Simulation summary

Within PBEsol, IrTaBa2Se6 (Pnnm, orthorhombic) is found to have a volume per atom of 25 Å3/atom. Within r²SCAN, MnRbO2 (Pnma, orthorhombic) is found to have a maximum local moment m_max of 3.21 Bohr magnetons, a magnetization of 0.67 T and a spin polarization ratio at the Fermi energy (absolute value) of 100 %. TcNa2F6 (P-3m1, trigonal) was studied in r²SCAN, where its formation enthalpy equals -2.7 eV atom⁻¹. Within r²SCAN+rVV10, iron oxyfluoride (Pca21, orthorhombic) is found to have a formation enthalpy of -2.1 eV atom⁻¹.